Simulation summary

a-InGaZnO4 (cooling rate 3 K/ps), O atom (neighbours Zn at 1.86 Å (which has 4 O), Ga at 1.88 Å (4 O), Ga at 2.00 Å (5 O); 3.58 Å from the defect) at an O vacancy with one H 2.3 Å away (charge -1; as H on metal; the missing O was bonded to 2 In and 1 Ga; the metals nearest to the vacant site are Ga at 1.4 Å, In at 1.8 Å, In at 2.2 Å, Ga at 3.3 Å and Zn at 3.5 Å) by LAK ΔSCF on r²SCAN geometries (remark: not checked against measurements; a learned potential made the glass; metals trap two of the electrons, and in HSE06 such forms are almost never as stable as charge +1; without the cell's charged background, about 0.2 eV higher per unit of positive charge) -> core-level O 1s binding-energy shift (relative to its element's mean in the defect-free film) -0.47 eV
monoclinic zirconium oxide, C(O), O site with Zr coordination number 3 and average bond distance 2.09 Å, supercell moment 2 μB for charge +2, 1 μB for charge +1, metastable atomic arrangement for charge +2 by HSE06 (remark: one charge is never the lowest (negative U); the host also self-traps holes; such energies were too low in their lab check) -> vertical emission energy if radiative (hole capture at charge +1) 1.75 eV, vertical photoionization energy (hole release from charge +2) 3.72 eV